We ran transition-state theory with Eckart tunneling on PBE0-D3(BJ)//ωB97X-D3(BJ) on the gas-phase reaction Ru(C2H5)Cp(CO)2 + cyclo[OSiH2OSiH2OSiH2OSiH2] → Ru(OSiH2OSiH2OSiH2OSiH2CH2CH3)Cp(CO)2 (second reactant: a molecular model of a siloxane ring of four Si; surface modeled: silica) (remark: not checked against measurements) and found that its log10 of the rate constant in cm³ molecule⁻¹ s⁻¹ (100 °C, high-pressure limit) is -48.8, its log10 of the rate constant in cm³ molecule⁻¹ s⁻¹ (200 °C, high-pressure limit) is -42.0, its log10 of the rate constant in cm³ molecule⁻¹ s⁻¹ (300 °C, high-pressure limit) is -37.6 and its log10 of the rate constant in cm³ molecule⁻¹ s⁻¹ (400 °C, high-pressure limit) is -34.5.

When the Ni(111)/w-Al0.86Sc0.14N(0001)/Ni(111) capacitor in short circuit (8 cation planes thick, ordered alloy with zigzag chains of the rarer cation, fcc Ni strained to fit the film, abrupt single-domain model, at the interface the polarization points away from) is calculated with r²SCAN+rVV10 (remark: not checked against measurements), the areal density of contacts from the film's N to the electrode's Ni is 19.7 per nm², the shortest length of contacts from the film's N to the electrode's Ni is 1.96 Å, the mean length of contacts from the film's N to the electrode's Ni is 2.11 Å, the areal density of contacts from the film's Al to the electrode's Ni is 18.1 per nm², the shortest length of contacts from the film's Al to the electrode's Ni is 2.56 Å and the mean length of contacts from the film's Al to the electrode's Ni is 2.72 Å.

When an ordered monolayer of the carboxylic acid C8H8O2 (R-COOH → RCOO* + ½ H2, R = benzyl) on clean Ir(111) (2-molecule cell, 5.24 molecules/nm²) is calculated with BEEF-vdW on rev-vdW-DF2 geometries (remark: not checked against measurements; a thicker slab probably binds a little more strongly), the reaction energy per molecule (from the uncoated surface and the gas, negative if favourable) is -0.28 eV.

We ran r²SCAN+rVV10 on the Ag(111)/w-Ga0.67Sc0.33N(0001)/Ag(111) capacitor in short circuit (8 cation layers thick, ordered alloy with minority cations in zigzag chains, fcc Ag strained to match the film, abrupt interfaces, single domain) (remark: not checked against measurements) and found that its out-of-plane zero-field polarization of the structure in the film's middle (counted from the layered hexagonal structure) is 111.4 μC/cm², its electric displacement field in the film's middle is 108.9 μC/cm², its out-of-plane strain in the film's middle (relative to the bulk at the same in-plane lattice) is -0.2 % and its mean out-of-plane polar cation-anion offset in the bulk is 0.58 Å.

We ran RPBE//r²SCAN+rVV10 on the etch step PF3(g) → F (on 1 In) + PF2 (on 1 As) (PF3 breaking its P-F bond) on bare InAs(110) slab (lateral cell size: 1.57 nm²) (remark: not checked against measurements) and found that its adsorption energy before reaction (negative if bound) is 0.11 eV and its reaction energy (from the separated reactants to the product) is 0.59 eV.

When a silicon–niobium defect pair (SiHf–NbHf) in monoclinic hafnium oxide (P21/c) (charge -1, spin 1, about C1 symmetry, nucleus: Si with 5 O at 1.69 to 1.86 Å, part of the defect, 3.26 Å from the atom with the most spin) is calculated with HSE06 (remark: the isotropic part lacks core polarization), the principal ²⁹Si hyperfine value (smallest in size) is -42.8 MHz, the principal ²⁹Si hyperfine value (middle in size) is -43.3 MHz and the principal ²⁹Si hyperfine value (largest in size) is -46.4 MHz.

When gaseous CO2 (name: carbon dioxide) is calculated with binary-encounter-Bethe (BEB) theory on G0W0 levels//ωB97X-D3(BJ) (remark: not checked against measurements), the electron-impact ionization rate coefficient (Maxwellian electrons, kT = 2 eV) is 1.4e-17 m³/s, the electron-impact ionization rate coefficient (Maxwellian electrons, kT = 3 eV) is 2.2e-16 m³/s, the electron-impact ionization rate coefficient (Maxwellian electrons, kT = 5 eV) is 2.4e-15 m³/s and the electron-impact ionization rate coefficient (Maxwellian electrons, kT = 10 eV) is 1.8e-14 m³/s.

We ran r²SCAN+rVV10 on hexafluoroacetylacetone (enol) adsorbed on Si(100)-(2×1), with one F on each dimer atom (molecular adsorbate, areal density 0.85 nm⁻²) (remark: at best metastable, as a reacted form is lower in r2SCAN+rVV10) and found that its deformation energy of the surface is 0.10 eV, its deformation energy of the adsorbate is 0.03 eV, its interaction energy of the deformed adsorbate and surface is -0.72 eV and its nonlocal dispersion term of the adsorption energy is -0.39 eV.